Simulation summary

compound, space group, system, functional, remark, result
LuBiO4, P4/nbm, beryllium interstitial (Be_i), a hydrogen-like model (on r²SCAN's band mass), a hydrogen-like estimate, position of the defect's donor level below E_CBM 0.00 eV; distance of the deepest charge transition level from the closer band edge 0.01 eV
normal spinel magnesium aluminum oxide, -, -, DFT-HSE06, -, "theoretical smallest direct band-gap energy Eg,dir 7.27 eV"
CdSnSbP, I212121, -, DFT-HSE06, -, theoretical energy band gap 0.38 eV
9R perovskite barium metasilicate, -, iron atom occupying a silicon lattice site (Fe_Si), "r²SCAN, against HSE06's band edges", -, position of the defect's donor level below E_CBM 4.43 eV; acceptor charge transition level referenced to the VBM 1.06 eV; distance of the deepest charge transition level from the closer band edge 2.03 eV
anti-NiAs-type niobium mononitride, -, -, DFT-r2SCAN, -, net magnetic moment μ 0.00 μB per atom
In2GeTe, I-42d, (110) surface plane, band alignment in G0W0 (on r²SCAN's bands), -, ionisation potential of the most stable crystal face from one-shot GW 5.31 eV; EA (G0W0) 4.87 eV
LaY3In4(AsO4)8, I-42m, -, B3LYP, -, theoretical band gap including spin-orbit coupling 4.35 eV; ρ 5.17 g cm⁻³; ΔE vs. competing phases 54 meV/atom
TaRhGa, P63/mmc, (0001) surface plane, DFT-r2SCAN, -, workfunction 4.00 eV